compound, system, method, remark, result
InN (space group P6_3mc) doped with 4.5×10²⁰ cm⁻³ of Se replacing 1.39% of the N atoms, "neutral dopants in a periodic supercell, undoped r2SCAN lattice parameters, without SOC", TASK on r2SCAN geometries, not checked against measurements, "band velocity renormalization v/v_undoped at the Fermi surface (corrected for Brillouin-zone folding) 1; Bloch spectral weight of the unfolded band at the Fermi level EF 99 %; Se-projected weight of the band at EF 0.5 %; band weight on replaced host atom (undoped, at FS) 0.9 %"
"MgZnO₂ (Pmc2₁) with Ga replacing 3.12% of the Zn atoms, a dopant density of 6.6×10²⁰ cm⁻³", "ordered alloy phase, periodic dopants in the neutral charge state, undoped r2SCAN lattice vectors, spin-orbit effects omitted", LAK on r2SCAN geometries, not checked against measurements, "band velocity renormalization v/v_undoped at the Fermi surface (corrected for Brillouin-zone folding) 1; Bloch spectral weight of the unfolded band at the Fermi level EF 98 %; Ga-projected weight of the band at EF 2.4 %; band weight on replaced host atom (undoped, at FS) 1.0 %"
4H-SiC (space group P6₃mc) with 1.56% of the C atoms replaced by Be (7.6×10²⁰ cm⁻³), "neutral dopants periodically arranged on quasi-cubic sites (4 Si neighbors, symmetry 3m), undoped lattice constants from r2SCAN, SOC omitted", r²SCAN, "not checked against measurements; another form is close in energy, and other methods may prefer it", "band velocity ratio to the undoped crystal, valence band, unfolded from the dopant superlattice, at the one-hole-per-dopant level 0.94; unfolded valence-band spectral weight retained at the filling level for one hole per dopant atom 76 %; Be character of the VB at the one-hole-per-dopant Fermi level 0.6 %; pre-doping valence-band weight on the substituted host atom at the energy reached by one hole per dopant 1.1 %"